{"formula": "O_i in amorphous InGaZnO4 generated with a cooling rate of 3 K/ps", "case": "at a site where it rests at charge 0 as a peroxide ion, with O bonded to Ga at 1.89 Å, Zn at 2.01 Å, Ga at 2.27 Å, and O bonded to Ga at 1.96 Å, Zn at 2.26 Å", "xc": "HSE06", "remark": "a learned potential made the glass; not checked against measurements, and a related check on crystals missed; the RPA puts such levels lower in energy; one site in one model", "(0/2-) thermodynamic transition level below the conduction band edge [eV]": 0.98}